Task: estimate the r2SCAN+rVV10 result for an orthorhombic (Pca2_1) Hf₀.₅Zr₀.₅O₂(001) ferroelectric capacitor with Zr(0001) electrodes at zero bias (8 cation planes thick, ordered alloy, hcp Zr strained to fit the film, abrupt single-domain model, polarization counted from cubic fluorite, at the interface that the polarization points toward) (remark: not checked against measurements; the electrode is strained by up to 6.6%; an electrode reconstructed).
Answer: interfacial O–Zr contact density (O in the film, Zr in the electrode) 15.1 per nm², shortest contact distance between film O and electrode Zr atoms 2.18 Å, average contact length d_avg from oxygen in the film to zirconium in the electrode 2.28 Å, Zr–Zr contact density across the film/electrode interface 18.9 per nm², minimum Zr–Zr contact distance across the film/electrode interface 3.05 Å and average Zr(film)–Zr(electrode) contact distance 3.53 Å